unpassivated MgO(100) surface, etch step CH3F(g) → CH3 (on 1 O) + F (on 1 Mg) (CH3F breaking its C-F bond), 1.41 nm² slab model | RPBE//r²SCAN+rVV10 (remark: not checked against measurements) | pre-reaction adsorption energy (negative = favorable): 0.06 eV | E(product) − E(separated reactants): 0.22 eV
AlN(10-10) with each surface Al terminated by one F and each surface N by one H, etch step *AlF + *NH + HF(g) → *AlF-F + *NH-H (HF splitting its H-F bond over AlF and NH), 0.93 nm² slab model | RPBE//r²SCAN+rVV10 (remark: not checked against measurements) | pre-reaction adsorption energy (negative = favorable): -0.15 eV | E(product) − E(separated reactants): 1.51 eV
α-cristobalite SiO2(101) with 4.9 single silanols per nm², etch step (*O)3Sn(OH) + HF(g) → (*O)3SnF + H2O(g) (HF replacing OH; Sn in place of the reacting Si atom), 1.63 nm² cell | r²SCAN+rVV10 (remark: not checked against measurements; a lower adsorbed state, with the proton already passed, may exist) | pre-reaction adsorption energy (negative = favorable): -0.65 eV
bare Cu(111) facet, reaction Mo(CO)6 → Mo(CO)5* + CO* (dissociative adsorption), lateral cell area of 0.88 nm² | r²SCAN+rVV10 (remark: not checked against measurements) | adsorption energy prior to reaction, negative for binding: -0.66 eV | energy of the product relative to the separated reactants: -1.77 eV | ΔE_rxn from the separated reactants to the product, at the most favourable site found: -1.87 eV
clean amorphous InGaZnO4 surface, etch step *ZnBr + HBr(g) → *ZnBr-Br + H (on 1 O) (HBr splitting its H-Br bond; once the site has reacted with 1 HBr), at a site with one Zn that starts bonded to O at 1.95, O at 2.03, O at 2.04 and Br at 2.41 Å, 1.16 nm² cell | r²SCAN+rVV10 (remark: not checked against measurements; one patch of a glass that a learned potential made) | pre-reaction adsorption energy (negative = favorable): -0.34 eV | E(product) − E(separated reactants): -0.90 eV
hydrogen-terminated Si(001)-2×1 surface, reaction Si2Cl6(g) + H* → SiCl3* + SiHCl3(g) (exchange with a surface group; the two bonds swap partners) at a surface Ge atom next to Si, lateral cell size 2.36 nm² | HSE06-D3(BJ)//r²SCAN+rVV10 with a ωB97M-V cluster correction (remark: not checked against measurements) | adsorption energy prior to reaction (negative values indicate binding): -0.65 eV | E(separated products) − E(separated reactants): -0.83 eV | reaction energy from isolated reactants to adsorbed products (before desorption): -1.22 eV | ΔE for desorption of the volatile product: 0.40 eV
Si(100)-(2×1) slab fully H-capped at the dimers, one H per dimer atom, etch step (*O)2(*SiH)SiH + HCl(g) → (*O)2SiHCl + *SiH2 (HCl breaking the Si-Si dimer bond; O inserted in two of its back bonds), A = 1.18 nm² per surface cell | RPBE//r²SCAN+rVV10 (remark: not checked against measurements) | pre-reaction adsorption energy, negative for a bound state: 0.08 eV | E(product) − E(separated reactants): -1.03 eV
(0001) face of beta-Si3N4 bearing 6.0 fluorine atoms and 6.0 NH groups per square nanometer, etch step (*N)2(*NH)SiF + H2O(g) → (*N)2SiF(OH)···*NH2 (H2O adding across the Si-N back bond (to *NH)), 1.50 nm² slab model | RPBE//r²SCAN+rVV10 (remark: not checked against measurements) | pre-reaction adsorption energy (negative = favorable): -0.05 eV | E(product) − E(separated reactants): 1.23 eV
InP(100)-(2×2), ending in P dimers with one H each, etch step *In + *PH2 + HF(g) → *In-F + PH3(g) (HF turning PH2 into PH3; once the site has reacted with 1 HF), A = 1.39 nm² per surface cell | RPBE//r²SCAN+rVV10 (remark: not checked against measurements) | pre-reaction adsorption energy, negative for a bound state: -0.18 eV | E_rxn, isolated reactants to isolated products: 1.40 eV
clean Ge(001)-2x1, reaction Si3H8(g) → SiH(SiH3)2* + H* (dissociative adsorption) at the two atoms of one dimer (bare Ge and bare Ge), lateral cell area of 2.56 nm² | RPBE//r²SCAN+rVV10 (remark: not checked against measurements) | adsorption energy prior to reaction, negative for binding: 0.49 eV | energy of the product relative to the separated reactants: -0.69 eV
(0001) surface of GaN, hydrogen-terminated away from the reaction site, reaction NH3(g) + CH3* → NH2* + CH4(g) (exchange with a surface group; the molecule's H atom bonds to the surface group's C atom, and the rest of the molecule stays on the surface) at a surface In atom next to Ga, 3/4 ML H, with an H-terminated Ga neighbour, 1.05 nm² supercell | ωB97M-V//r²SCAN+rVV10 (remark: not checked against measurements) | adsorption energy prior to reaction, negative for binding: -1.93 eV | energy of reaction between isolated reactants and isolated products: -0.84 eV | reaction energy from separated reactants to adsorbed products, before desorption: -1.22 eV | energy cost of desorbing the gaseous product from the surface: 0.38 eV
bare m-ZrO2(001) surface, etch step *Zr + *OH + HF(g) → *Zr-F + H2O(g) (HF turning OH into H2O; once the site has reacted with 1 HF), A = 1.07 nm² per surface cell | ωB97M-V//r²SCAN+rVV10 (remark: not checked against measurements; the surface is metastable, as it has a lower form) | pre-reaction adsorption energy, negative for a bound state: -0.84 eV | E_rxn, isolated reactants to isolated products: 0.79 eV | minimum ΔE_rxn over the sites sampled (separated reactants → separated products): -0.14 eV | reaction energy from the separated reactants to the adsorbed products, before desorption: -1.02 eV
bare rutile TiO2(110), reaction HfCl4 → HfCl3* + Cl* (dissociative adsorption), lateral cell area of 1.15 nm² | r²SCAN+rVV10 (remark: not checked against measurements; sensitive to the slab's thickness) | adsorption energy prior to reaction, negative for binding: -2.22 eV | energy of the product relative to the separated reactants: -1.85 eV | ΔE_rxn from the separated reactants to the product, at the most favourable site found: -3.15 eV
clean Ge(001)-2x1, reaction PH3(g) → PH2* + H* (dissociative adsorption; PH2 goes to the Ge atom and H to the Sn atom) at neighbouring atoms of two dimers in one row (bare Ge and bare Sn), lateral cell area of 2.56 nm² | r²SCAN+rVV10 (remark: not checked against measurements) | adsorption energy prior to reaction, negative for binding: -1.02 eV | energy of the product relative to the separated reactants: -0.94 eV
bare W(110) facet, reaction CoCp(CO)2 → Co(C5H5)(CO)* + CO* (dissociative adsorption), lateral cell area of 1.13 nm² | RPBE//r²SCAN+rVV10 (remark: not checked against measurements) | adsorption energy prior to reaction, negative for binding: -2.06 eV | energy of the product relative to the separated reactants: -2.64 eV | ΔE_rxn from the separated reactants to the product, at the most favourable site found: -2.89 eV
beta-ZrF4 (100), ligand transfer F* + GeCl4 → Cl* + GeFCl3, which hands Cl to a top Zr atom (originally bonded to 6 F), A = 1.54 nm² per surface cell | ωB97M-V//r²SCAN+rVV10 (remark: not checked against measurements) | pre-reaction adsorption energy, negative for a bound state: -0.60 eV | E_rxn, isolated reactants to isolated products: 0.37 eV | reaction energy from the separated reactants to the adsorbed products, before desorption: -0.34 eV | desorption energy of the gaseous reaction product: 0.71 eV
H-covered GaN(0001), reaction SiH4(g) + H* → SiH3* + H2(g) (exchange with a surface group; the molecule's Si atom gives one of its own H atoms to the leaving group, and takes the surface's) at a surface Ga atom, H on three top atoms in four, 1.05 nm² cell | ωB97M-V//r²SCAN+rVV10 (remark: not checked against measurements) | adsorption energy prior to reaction, negative for binding: -0.63 eV | energy of reaction between isolated reactants and isolated products: -0.15 eV | reaction energy from separated reactants to adsorbed products, before desorption: -0.41 eV | energy cost of desorbing the gaseous product from the surface: 0.26 eV
strained Si0.25Ge0.75(001)-(2×1):H, lattice-matched in plane to Si (−3.0%), with the reaction site excluded from the H coverage, reaction SiHCl3(g) → SiHCl2* + Cl* (dissociative adsorption) at the two atoms of one dimer (bare Si and bare Si), lateral cell area of 2.36 nm² | RPBE//r²SCAN+rVV10 (remark: not checked against measurements; one random arrangement of the alloy) | adsorption energy prior to reaction, negative for binding: 0.33 eV | energy of the product relative to the separated reactants: -1.48 eV
hydroxylated (0001) surface of α-Al2O3 with a bridging OH density of 15.3 nm⁻², reaction O-SiMe3* + AlMe3 → O-AlMe2* + SiMe4 (inhibitor's displacement; following O-H* + SiMe3(NMe2) → O-SiMe3* + HNMe2; the grafted Si is bonded to one O of the surface), lateral cell area of 1.37 nm² | RPBE//r²SCAN+rVV10 (remark: not checked against measurements) | adsorption energy prior to reaction, negative for binding: 0.90 eV | reaction energy for the lowest-energy site found, between separated reactants and separated products: -1.53 eV
Si(001)-2×1 with H background coverage around the reaction site and one C atom just beneath that site, reaction Si2H6(g) → SiH3* + SiH3* (dissociative adsorption) at the two atoms of one dimer (bare Si and bare Si), lateral cell area of 2.36 nm² | rev-vdW-DF2//r²SCAN+rVV10 (remark: not checked against measurements) | adsorption energy prior to reaction, negative for binding: -0.47 eV | energy of the product relative to the separated reactants: -2.50 eV
alpha-AlF3 (01-12) slab with one surplus AlF3 formula unit on the surface, ligand transfer F* + Sn(acac)2 → acac* + SnF(acac), which hands acac to the added Al atom (originally bonded to 5 F), A = 1.92 nm² per surface cell | RPBE//r²SCAN+rVV10 (remark: not checked against measurements) | pre-reaction adsorption energy, negative for a bound state: 0.58 eV | reaction energy from the separated reactants to the adsorbed products, before desorption: -1.06 eV | reaction energy with the surface in its lowest-energy configuration found, separated reactants to separated products: -0.05 eV
clean Si0.75Ge0.25(001) surface with (2×1) periodicity, reaction SiH4(g) → SiH3* + H* (dissociative adsorption) at the two atoms of one dimer (bare Si and bare Si), lateral cell area of 2.41 nm² | r²SCAN+rVV10 (remark: not checked against measurements; one random arrangement of the alloy) | adsorption energy prior to reaction, negative for binding: -0.42 eV | energy of the product relative to the separated reactants: -2.22 eV
HfF4(100) surface, ligand transfer F* + SiCl4 → Cl* + SiFCl3, which hands Cl to a top Hf atom (originally bonded to 6 F), A = 1.52 nm² per surface cell | rev-vdW-DF2//r²SCAN+rVV10 (remark: not checked against measurements) | pre-reaction adsorption energy, negative for a bound state: -0.38 eV | E_rxn, isolated reactants to isolated products: -0.23 eV | reaction energy from the separated reactants to the adsorbed products, before desorption: -0.37 eV | desorption energy of the gaseous reaction product: 0.14 eV
hydroxylated (010) surface of β-Ga2O3 with terminal and bridging OH densities of 5.8 and 5.8 nm⁻², respectively, reaction O-H* + SnMe4 → O-SnMe3* + CH4 (first ligand exchange), lateral cell area of 1.37 nm² | HSE06-D3(BJ)//r²SCAN+rVV10 (remark: not checked against measurements) | adsorption energy prior to reaction, negative for binding: -0.64 eV | energy of reaction between isolated reactants and isolated products: -1.04 eV | reaction energy for the lowest-energy site found, between separated reactants and separated products: -1.18 eV | reaction energy from separated reactants to adsorbed products, before desorption: -1.25 eV | energy cost of desorbing the gaseous product from the surface: 0.21 eV